Computed values

formula  space group  functional  result
Al3NiSc  Pnma, #62  DFT (r2SCAN)  quadrupole coupling size (Ni) 8.81 MHz; highest NQR line (Ni) 4.44 MHz
GeLaS3  Pna21, #33  DFT (r2SCAN)  quadrupole coupling size (Ge) 22.6 MHz; highest NQR line (Ge) 3.52 MHz
Ce3(BO3)S3  P-1  DFT (r2SCAN)  computed band gap 0.25 eV
C8H4ClF3N4  P212121, #19  r²SCAN+rVV10  electrons per atom (filled shells, C 2p) 2.4; band centre from the valence band top (filled shells, C 2p) -5.18 eV; electrons per atom (filled shells, H 1s) 0.7; band centre from the valence band top (filled shells, H 1s) -5.94 eV; electrons per atom (filled shells, N 2p) 3.4; band centre from the valence band top (filled shells, N 2p) -3.83 eV